DFT results

Ba3Pd3Zn3CdSi2 in Cm | r²SCAN (remark: without LO-TO splitting) | highest zone-center phonon frequency 293 cm-1